formula & case & theory & remark & result \\
\hline
amorphous hydrogenated silicon-rich nitride (SiN:H) with 13 atomic percent hydrogen (simulation cell Si52N56H16) & reaction Si-Si + H2O → Si-OH + H-Si of one molecule with one Si-Si bond, for a typical Si–Si bond of 2.58 Å, with 3 N and 1 Si neighbors on the attacked atom and 3 N and 1 Si on the leaving atom, whose other bonds make angles of 100°, 117° and 123° with this bond & r2SCAN+rVV10 & the glass is a bond-switching model & zero-point correction to the energy of the molecule beside the bond before it reacts (relative to the free gas and the empty glass) 0.13 eV \\
SiBCN glass (H atomic fraction 8%, model stoichiometry Si28B24N54C8H10) & reaction Si-C + NH3 → Si-NH2 + H-C of one molecule with one Si-C bond, attack on Si bonded to 3 N and 1 C, cleaving one typical 1.82 Å bond to C that carries 2 B and 2 Si, at 104°, 111° and 119° to that bond & r2SCAN+rVV10 & the glass is a bond-switching model; other bonds change too; this glass's gap and easiest reactions may be those of defects & zero-point correction to the energy of the molecule beside the bond before it reacts (relative to the free gas and the empty glass) 0.27 eV; zero-point correction to the transition-state energy (relative to the free gas and the empty glass) 0.08 eV; zero-point correction to the reaction energy (from the free gas and the empty glass) 0.24 eV \\
SiOCN glass (H atomic fraction 11%, model stoichiometry Si40O40N18C10H14) & reaction Si-N + H2O → Si-OH + H-N of one molecule with one Si-N bond, for one 1.73 Å Si–N bond chosen for a low-energy transition state, attacked Si bonded to 2 O, 1 N and 1 C, leaving N bonded to 3 Si at 107° and 135° to that bond & r2SCAN+rVV10 & the glass is a bond-switching model & zero-point correction to the energy of the molecule beside the bond before it reacts (relative to the free gas and the empty glass) 0.08 eV \\
non-crystalline SiCN hydrogenated to 39 at.% H (cell formula Si36N22C28H54) & reaction Si-N + HCl → Si-Cl + H-N of one molecule with one Si-N bond, N bound to 3 Si is displaced from Si with 3 N and 1 C ligands, at a single representative 1.77 Å bond forming Si–N–Si angles of 118° and 122° & r2SCAN+rVV10 & the glass is a bond-switching model; the molecule is no longer intact at the start & zero-point correction to the energy of the molecule beside the bond before it reacts (relative to the free gas and the empty glass) 0.14 eV \\
a-SiO2 (1 OH per 6 Si, Si36O75H6 supercell) & reaction Si-O + HCl → Si-Cl + H-O of one molecule with one Si-O bond, attack at the Si of one SiO4 unit, 1.64 Å bond taken as typical, leaving O shared by 2 Si with a bridging angle of 132° & r2SCAN+rVV10 & the glass is a bond-switching model; includes a lasting rearrangement of the glass & zero-point correction to the energy of the molecule beside the bond before it reacts (relative to the free gas and the empty glass) 0.04 eV; zero-point correction to the reaction energy (from the free gas and the empty glass) 0.14 eV \\
borophosphosilicate glass (Si28B6P4O75, B:P:Si = 3:2:14) & reaction B-O + NH3 → B-NH2 + H-O of one molecule with one B-O bond, one site chosen for a low-lying TS, bond length 1.37 Å, attacked B neighbors: 3 O, leaving O neighbors: 1 B + 1 Si, B–O–Si angle: 144° & r2SCAN+rVV10 & the glass is a bond-switching model & zero-point correction to the energy of the molecule beside the bond before it reacts (relative to the free gas and the empty glass) 0.18 eV; zero-point correction to the reaction energy (from the free gas and the empty glass) 0.13 eV \\
organosilicate glass (SiCOH) with CH3/Si = 1/3 (Si30C10O55H30 model) & reaction Si-O + HCl → Si-Cl + H-O of one molecule with one Si-O bond, attack at the Si of one SiO4 unit, 1.62 Å bond taken as typical, leaving O shared by 2 Si with a bridging angle of 132° & r2SCAN+rVV10 & the glass is a bond-switching model & zero-point correction to the energy of the molecule beside the bond before it reacts (relative to the free gas and the empty glass) 0.06 eV; zero-point correction to the reaction energy (from the free gas and the empty glass) 0.12 eV \\
porous organosilicate glass (SiCOH) with a CH3:Si ratio of 2:3 (Si27C18O45H54 model) & reaction Si-O + H2O → Si-OH + H-O of one molecule with one Si-O bond, scission of a representative 1.63 Å bond, with 3 O and 1 C around the attacked silicon and 2 Si subtending 133° at the leaving oxygen & r2SCAN+rVV10 & the glass is a bond-switching model & zero-point correction to the energy of the molecule beside the bond before it reacts (relative to the free gas and the empty glass) 0.09 eV; zero-point correction to the transition-state energy (relative to the free gas and the empty glass) 0.00 eV; zero-point correction to the reaction energy (from the free gas and the empty glass) 0.11 eV \\
amorphous hydrogenated silicon carbide (a-SiC:H) containing 42 at.% hydrogen (Si40C44H60 model) & reaction Si-C + H2 → Si-H + H-C of one molecule with one Si-C bond, single typical site, bond length 1.89 Å, first shell of target Si: 4 C, of leaving C: 2 H and 2 Si, angles to the bond at C: 105°, 107°, 115° & r2SCAN+rVV10 & the glass is a bond-switching model & zero-point correction to the energy of the molecule beside the bond before it reacts (relative to the free gas and the empty glass) 0.08 eV; zero-point correction to the reaction energy (from the free gas and the empty glass) 0.27 eV \\
Si44N62H26 supercell representing amorphous SiN:H with 20 at% H & reaction Si-H + HF → Si-F + H2 of one molecule with one Si-H bond, single 1.47 Å bond chosen as typical, d(Si–H) = 1.47 Å and d(Si–N) = 1.72, 1.75, 1.85 Å at the attacked Si, leaving H coordinated to 1 Si & r2SCAN+rVV10 & the glass is a bond-switching model; other bonds change too & zero-point correction to the energy of the molecule beside the bond before it reacts (relative to the free gas and the empty glass) 0.08 eV \\
amorphous Al2O3 & reaction Al-O + H2O → Al-OH + H-O of one molecule with one Al-O bond, at one 1.83 Å bond picked for a low transition state and for a low product, with the attacked Al bonded to 5 O, and the leaving O to 3 Al at angles of 118° and 148° to the bond & r2SCAN+rVV10 & a learned potential made the glass; other bonds change too; includes a lasting rearrangement of the glass & zero-point correction to the energy of the molecule beside the bond before it reacts (relative to the free gas and the empty glass) 0.13 eV; zero-point correction to the transition-state energy (relative to the free gas and the empty glass) 0.10 eV; zero-point correction to the reaction energy (from the free gas and the empty glass) 0.09 eV \\
organosilica glass (SiCOH) with equimolar CH3 and Si (model composition Si22C22O33H66) & reaction Si-O + H2 → Si-H + H-O of one molecule with one Si-O bond, one bond chosen for a low TS, 1.63 Å long, coordination 3 O + 1 C at the attacked Si and 2 Si at the leaving O, angle at that O 132° & r2SCAN+rVV10 & the glass is a bond-switching model & zero-point correction to the energy of the molecule beside the bond before it reacts (relative to the free gas and the empty glass) 0.03 eV; zero-point correction to the transition-state energy (relative to the free gas and the empty glass) 0.11 eV; zero-point correction to the reaction energy (from the free gas and the empty glass) 0.25 eV \\
PSG with a 1:8 P:Si atomic ratio (modeled as Si32P4O74) & reaction P=O + H2O → P(OH)-OH of one molecule with one P=O bond, one reacting P=O bond (1.45 Å, chosen for a low TS), attacked P center bonded to 4 O in all, the bond's O to 1 P & r2SCAN+rVV10 & the glass is a bond-switching model & zero-point correction to the energy of the molecule beside the bond before it reacts (relative to the free gas and the empty glass) 0.11 eV; zero-point correction to the transition-state energy (relative to the free gas and the empty glass) 0.00 eV; zero-point correction to the reaction energy (from the free gas and the empty glass) 0.13 eV \\
fluorinated silica glass (SiOF) at 7 at.% F (simulated as Si36F8O68) & reaction Si-F + NH3 → Si-NH2 + HF of one molecule with one Si-F bond, at one 1.58 Å bond picked for a low transition state, with the attacked Si bonded to F at 1.58, O at 1.60, O at 1.61 and O at 1.62 Å, and the leaving F to Si at 1.58 Å, the 1st of 2 such & r2SCAN+rVV10 & the glass is a bond-switching model & zero-point correction to the energy of the molecule beside the bond before it reacts (relative to the free gas and the empty glass) 0.16 eV; zero-point correction to the reaction energy (from the free gas and the empty glass, with the by-product removed to the gas) -0.04 eV \\
amorphous Zn2SiO4 network & reaction Zn-O + H2O → Zn-OH + H-O of one molecule with one Zn-O bond, for a single typical 1.96 Å bond, target Zn 4-fold coordinated by O, leaving O attached to 1 Si and 2 Zn at 113° and 121° to the bond & r2SCAN+rVV10 & a learned potential made the glass; other bonds change too & zero-point correction to the energy of the molecule beside the bond before it reacts (relative to the free gas and the empty glass) 0.12 eV; zero-point correction to the transition-state energy (relative to the free gas and the empty glass) 0.03 eV; zero-point correction to the reaction energy (from the free gas and the empty glass) 0.14 eV \\
amorphous SiO2 network & reaction Si-O + CH3OH → Si-OCH3 + H-O of one molecule with one Si-O bond, scission of one 1.62 Å bond chosen for its low-energy product, with 4 O around the attacked silicon and 2 Si subtending 143° at the leaving oxygen & r2SCAN+rVV10 & a learned potential made the glass & zero-point correction to the energy of the molecule beside the bond before it reacts (relative to the free gas and the empty glass) 0.07 eV; zero-point correction to the transition-state energy (relative to the free gas and the empty glass) -0.04 eV; zero-point correction to the reaction energy (from the free gas and the empty glass) 0.05 eV \\
amorphous Si2N2O network & reaction Si-O + HF → Si-F + H-O of one molecule with one Si-O bond, scission of a representative 1.64 Å bond, with 1 O and 3 N around the attacked silicon and 2 Si subtending 122° at the leaving oxygen & r2SCAN+rVV10 & a learned potential made the glass & zero-point correction to the energy of the molecule beside the bond before it reacts (relative to the free gas and the empty glass) 0.08 eV \\
amorphous Si4O5N2 network & reaction Si-O + NH3 → Si-NH2 + H-O of one molecule with one Si-O bond, scission of a representative 1.61 Å bond, with 3 O and 1 N around the attacked silicon and 2 Si subtending 131° at the leaving oxygen & r2SCAN+rVV10 & a learned potential made the glass & zero-point correction to the energy of the molecule beside the bond before it reacts (relative to the free gas and the empty glass) 0.19 eV \\